Computed values

formula & case & functional & remark & result \\
\hline
an N vacancy in a stack of amorphous ZrO2 between TiN(001) electrodes & in the electrode's outer plane at interface 1, at a site bonded to 5 Ti, 8.6×10¹³ per cm² & PBEsol & one site in one model; not checked against measurements & formation energy at the metal gate Fermi level, chemical potential from N$_{2}$ molecules 2.81 eV \\
oxygen vacancy in TaN(001)/amorphous Al$_{2}$O$_{3}$/TaN(001) capacitor stack with 4.8 nm⁻² of additional oxygen & interface 2, a-Al$_{2}$O$_{3}$ side, 5.7 Å from the electrode's surface plane, site bonded to 3 Al, 8.0×10¹³ /cm² & HSE06 & one site in one model; includes a wider rearrangement of the stack; not checked against measurements & formation energy at the metal gate Fermi level, chemical potential from O$_{2}$ molecules 6.49 eV; scavenging energy for moving this site's O to an interstitial site inside the electrode (negative = favourable) 6.01 eV; reaction energy for moving this site's oxygen atom to the nearer interface (negative = exothermic) 3.68 eV \\
aluminum incorporated in place of nitrogen in an orthorhombic Hf$_{0.5}$Zr$_{0.5}$O$_{2}$ thin-film stack contacted on both sides by TiN(111) & outermost electrode layer at interface 1, site coordinated by 6 Ti, 6.3×10¹³ cm⁻² & HSE06 & one site in one model; the defect moves or rebonds away from this site; includes another atom's leaving its site; includes a wider rearrangement of the stack; includes a false magnetism of the electrode; far spins add noise; a hybrid's energy for a metal is a doubtful reference; not checked against measurements & formation energy at the electrode's Fermi level (against fcc Al and N2 molecules) 5.48 eV \\
Mg_Al point defect in a-Al$_{2}$O$_{3}$ sandwiched by Ru(0001) contacts & d = 2.4 Å from the electrode's outermost plane, interface 1, 3 O + 2 Ru coordination, 10.5×10¹³ cm^-2 & LAK & one site in one model; not checked against measurements & formation energy at the electrode's Fermi level (against hcp Mg and fcc Al) 0.62 eV \\
Cl replacing O in the W(110) / a-Al$_{2}$O$_{3}$ / W(110) stack with 6.2 O atoms per nm² in excess & d = 1.8 Å from the electrode's outermost plane, interface 1, 1 Al + 3 W coordination, 8.8×10¹³ cm^-2 & r2SCAN & one site in one model; the defect moves or rebonds away from this site; includes a wider rearrangement of the stack; not checked against measurements & E^f at E$_{F}$ of the metal electrode, vs. Cl$_{2}$ and O$_{2}$ molecules 3.56 eV \\
V_O defect in a stack of a-HfO$_{2}$ sandwiched between Pt(111) electrodes & interface 1, a-HfO$_{2}$ side, 3.5 Å from the electrode's surface plane, site bonded to 3 Hf, 9.9×10¹³ /cm² & PBEsol & one site in one model; includes another atom's leaving its site; not checked against measurements & formation energy at the metal gate Fermi level, chemical potential from O$_{2}$ molecules 1.75 eV; scavenging energy for moving this site's O to an interstitial site inside the electrode (negative = favourable) 2.88 eV \\
interstitial oxygen in an amorphous Al$_{2}$O$_{3}$ stack between TiN(001) electrodes & 1.9 Å from the outermost electrode layer at interface 1, areal density 8.6×10¹³ cm⁻² & HSE06 & one site in one model; the defect moves or rebonds away from this site; includes a wider rearrangement of the stack; not checked against measurements & formation energy at the metal gate Fermi level, chemical potential from O$_{2}$ molecules -5.04 eV \\
interstitial oxygen in an amorphous HfO$_{2}$ stack between TaN(001) electrodes & in the electrode, 3.3 Å from interface 1, 8.0×10¹³ cm⁻² & PBEsol & one site in one model; includes a wider rearrangement of the stack; not checked against measurements & formation energy at the metal gate Fermi level, chemical potential from O$_{2}$ molecules -0.70 eV \\
V_O defect in a stack of a-HfO$_{2}$ sandwiched between W(110) electrodes & interface 1, a-HfO$_{2}$ side, 9.6 Å from the electrode's surface plane, site bonded to 2 Hf, 8.8×10¹³ /cm² & LAK & one site in one model; only metastable here; not checked against measurements & formation energy at the metal gate Fermi level, chemical potential from O$_{2}$ molecules 6.44 eV; scavenging energy for moving this site's O to an interstitial site inside the electrode (negative = favourable) 7.10 eV; reaction energy for moving this site's oxygen atom to the nearer interface (negative = exothermic) 2.14 eV \\
oxygen vacancy in TiN(001)/m-HfO$_{2}$(010)/TiN(001) stack (+3.7 O/nm²) & in monoclinic HfO$_{2}$, 4.7 Å from the outermost electrode layer at interface 1, site with 3 Hf nearest neighbours, areal density 9.4×10¹³ cm⁻² & r2SCAN & one site in one model; includes a wider rearrangement of the stack; not checked against measurements & formation energy at the metal gate Fermi level, chemical potential from O$_{2}$ molecules 4.61 eV; electrode scavenging energy for this O, substituting an interior N that is pushed to or towards the interface, negative if favorable 5.53 eV; ΔE(O at this site + existing V_N in electrode → O on the N site), negative if downhill 0.26 eV; reaction energy for moving this site's oxygen atom to the nearer interface (negative = exothermic) 2.29 eV \\
C-for-O substitution in the TaN(001)/a-SiO$_{2}$/TaN(001) stack (excess O: 4.0 nm⁻²) & d = 2.3 Å from the electrode's outermost plane, interface 1, 1 Si + 1 Ta coordination, 8.0×10¹³ cm^-2 & r2SCAN & one site in one model; not checked against measurements & defect formation energy with E$_{F}$ fixed at the electrode's Fermi level and graphite and O$_{2}$ molecules as reservoirs 6.11 eV \\
oxygen vacancy in an O-rich Mo(110)/m-HfO$_{2}$(010)/Mo(110) stack (5.6 additional O per nm²) & d = 1.7 Å from the electrode's outermost plane, interface 2, 2 Hf + 2 Mo coordination, 9.4×10¹³ cm^-2 & HSE06 & one site in one model; not checked against measurements & formation energy at the metal gate Fermi level, chemical potential from O$_{2}$ molecules 4.30 eV; scavenging energy for moving this site's O to an interstitial site inside the electrode (negative = favourable) 3.79 eV; reaction energy for moving this site's oxygen atom to the nearer interface (negative = exothermic) 0.54 eV \\
Ti on Hf's site in a stack of amorphous HfO2 and amorphous SiO2 between TiN(001) electrodes with 1.7 more O per nm² & 2.1 Å from the electrode's outermost atomic layer at interface 1 with the amorphous HfO$_{2}$, bonded to 1 N plus 6 O, 8.6×10¹³ cm⁻² & HSE06 & one site in one model; includes a wider rearrangement of the stack; a hybrid's energy for a metal is a doubtful reference; not checked against measurements & formation energy at the electrode's Fermi level (against hcp Ti and hcp Hf) 0.43 eV \\
interstitial F in a stack of orthorhombic Hf0.5Zr0.5O2 between W(001) electrodes with 6.0 more O per nm² & 2.5 Å from the electrode's outer plane at interface 1, 7.5×10¹³ per cm² & LAK & one site in one model; the defect moves or rebonds away from this site; includes a wider rearrangement of the stack; far spins add noise; not checked against measurements & formation energy at the metal gate Fermi level, chemical potential from F$_{2}$ molecules -5.24 eV \\
C-for-O substitution in the TiN(001)/a-SiO$_{2}$/TiN(001) stack (excess O: 1.7 nm⁻²) & d = 2.7 Å from the electrode's outermost plane, interface 1, 2 Si + 1 Ti coordination, 8.6×10¹³ cm^-2 & LAK & one site in one model; the defect moves or rebonds away from this site; includes another atom's leaving its site; not checked against measurements & defect formation energy with E$_{F}$ fixed at the electrode's Fermi level and graphite and O$_{2}$ molecules as reservoirs 6.29 eV \\
substitutional Cl on the O site in the Ti$_{3}$AlC(001)/m-HfO$_{2}$(001)/Ti$_{3}$AlC(001) metal–insulator–metal stack & in monoclinic HfO$_{2}$, 8.8 Å from the outermost electrode layer at interface 1, site with 3 Hf nearest neighbours, areal density 7.5×10¹³ cm⁻² & LAK & one site in one model; far spins add noise; not checked against measurements & E^f at E$_{F}$ of the metal electrode, vs. Cl$_{2}$ and O$_{2}$ molecules 5.68 eV \\
Nb_Si in the Mo(110)/a-SiO$_{2}$/Mo(110) stack with 1.8 excess O per nm² & 2.6 Å from the outermost electrode plane at interface 1, site bonded to 4 O, 8.9×10¹³ cm⁻² & LAK & one site in one model; includes a wider rearrangement of the stack; not checked against measurements & formation energy at the electrode's Fermi level (against bcc Nb and Si) -0.17 eV \\
H_i in an a-Ta$_{2}$O$_{5}$ stack between TiN(001) electrodes with 5.2 O/nm² in excess & 2.4 Å from the outermost electrode layer at interface 1, areal density 8.6×10¹³ cm⁻² & LAK & one site in one model; not checked against measurements & formation energy at the metal gate Fermi level, chemical potential from H$_{2}$ molecules -0.24 eV \\
an O vacancy in a stack of amorphous SiO2 between W(110) electrodes with 1.8 more O per nm² & 3.8 Å from the electrode's outer plane at interface 2, in the amorphous SiO2, at a site bonded to 2 Si, 8.8×10¹³ per cm² & r2SCAN & one site in one model; includes a wider rearrangement of the stack; not checked against measurements & formation energy at the metal gate Fermi level, chemical potential from O$_{2}$ molecules 5.61 eV; scavenging energy for moving this site's O to an interstitial site inside the electrode (negative = favourable) 6.02 eV; reaction energy for moving this site's oxygen atom to the nearer interface (negative = exothermic) 1.49 eV \\
V_O defect in a stack of a-SiO$_{2}$ sandwiched between Pt(111) electrodes & interface 1, a-SiO$_{2}$ side, 5.8 Å from the electrode's surface plane, site bonded to 2 Si, 9.9×10¹³ /cm² & r2SCAN & one site in one model; includes a wider rearrangement of the stack; not checked against measurements & formation energy at the metal gate Fermi level, chemical potential from O$_{2}$ molecules 5.39 eV; scavenging energy for moving this site's O to an interstitial site inside the electrode (negative = favourable) 6.15 eV; reaction energy for moving this site's oxygen atom to the nearer interface (negative = exothermic) 3.70 eV \\
Si on Ru's site in a stack of amorphous HfO2 between Ru(0001) electrodes & interface 1, electrode-side interfacial plane, coordination 1 Hf + 9 Ru, 10.5×10^13 cm^-2 & HSE06 & one site in one model; run without spin; a hybrid's energy for a metal is a doubtful reference; not checked against measurements & defect formation energy (DFE) at the electrode E$_{F}$ for Si and Ru(hcp) reservoirs -1.72 eV \\
interstitial C in a stack of amorphous SiO$_{2}$ between Ru(0001) electrodes with 1.1 more O per nm² & 1.0 Å from the outermost electrode layer at interface 1, areal density 10.5×10¹³ cm⁻² & r2SCAN & one site in one model; not checked against measurements & formation energy at the electrode's Fermi level (against graphite) -0.06 eV \\